Computed values

Crystal & Symmetry & Case & Method & Remark & Result \\
\hline
Rh5Al3 & Cmmm & -0.5% biaxial strain in the (001) plane & DFT (PBEsol) & - & average volume per atom 13 Å^3/atom \\
KTiCl$_3$ & P6$_3$/mmc, #194 & - & SCAN & doubtful: it includes the strain energy of another functional's geometry & heat of formation -1.9 eV atom⁻¹ \\
Sn$_3$As$_4$ & P$\bar{4}$3m, #215 & 1 GPa & PBEsol+D3 & - & average volume per atom 26 Å^3/atom \\
SrPdFeAs$_2$ & F222, #22 & +1.6% axial strain in the [001] direction & DFT (PBEsol) & - & lattice parameter a 5.831 Å; b-axis length 5.840 Å; lattice constant c 11.36 Å; ρ 6.863 g/cm3; average nearest-neighbor distance 2.615 Å; smallest first-neighbour distance of strontium 3.291 Å \\
MgCr$_5$Te$_8$ & F$\bar{4}$3m, #216 & - & WC & doubtful: it includes the strain energy of another functional's geometry & heat of formation -0.2 eV atom⁻¹ \\
Gd$_2$NiZn$_3$ & Pmm2, #25 & +1.5% axial strain in the [010] direction & DFT (PBEsol) & - & calculated electronic band gap 0.0 eV \\
CaMgGa4 & P6/mmm & - & vdW-DF-cx & doubtful: it includes the strain energy of another functional's geometry & heat of formation -0.4 eV atom⁻¹ \\
ordered LiIn$_{0.5}$Ga$_{0.5}$Se$_2$ & I$\bar{4}$2m, #121 & - & SOGGA & - & m$_h$* (harmonic average over directions) 0.297 m0; G$_{Hill}$ 13.01 GPa; VRH Young's modulus 31.79 GPa; Poisson's ratio ν$_H$ in the Hill approximation 0.222; speed of sound (longitudinal, polycrystalline) 2.777 km s⁻¹ \\
V$_6$MnCo & Cmmm, #65 & ordered, space group P4/mmm & HSE06 hybrid DFT & - & calculated electronic band gap 0.0 eV \\
Au$_3$PO$_4$ & P$\bar{4}$3m, #215 & - & MACE-MPA-0 (machine-learned potential) & - & heat of formation -0.7 eV atom⁻¹ \\
ZrRuFeSn & F$\bar{4}$3m, #216 & - & DFT (PBEsol) & - & average volume per atom 16 Å^3/atom \\
VRh & Pmma, #51 & - & DFT-LDA & - & calculated electronic band gap 0.0 eV \\
V2MoSn & Ama2 & - & r2SCAN meta-GGA & - & average volume per atom 16 Å^3/atom \\
CaCrNiAs$_2$ & I$\bar{4}$m2, #119 & spin spiral, turn angle 120° & DFT-LDA & doubtful & ΔE relative to the FM-initialised state -1.725 meV per Cr atom \\
Ni2TiO4 & Fd-3m & - & DFT (PBEsol) & - & magnetization M 0.6 μB/atom \\
MnCoNi$_2$Al$_4$ & P4/mmm, #123 & - & DFT (PBEsol) & - & N(E) within ~0.2 eV of E$_F$ 0.644 states/eV per atom; G$_{Hill}$ 102.9 GPa; VRH Young's modulus 259.4 GPa; single-crystal elastic constant C11 349.0 GPa; single-crystal elastic constant C12 58.79 GPa; single-crystal elastic constant C13 132.8 GPa \\